DFT results

LDA gives the (110) surface plane of Hf<sub>2</sub>ZrNi (P4/mmm, tetragonal) (8.9-Å-thick slab) a work function of 4.00 eV.
r²SCAN gives the (11-20) surface plane of Zr<sub>2</sub>Ni<sub>3</sub>CuGa<sub>2</sub> (P3m1, trigonal) (6.1-Å-thick slab) a work function of 4.47 eV.
r²SCAN predicts that the (110) surface plane of AgInBi (F-43m, cubic) (7.2-Å-thick slab) has a work function of 4.39 eV.
GAM predicts that the (010) surface plane of Ag<sub>6</sub>ZnGa<sub>5</sub> (C2/m, monoclinic) (13.1-Å-thick slab) has a work function of 4.06 eV.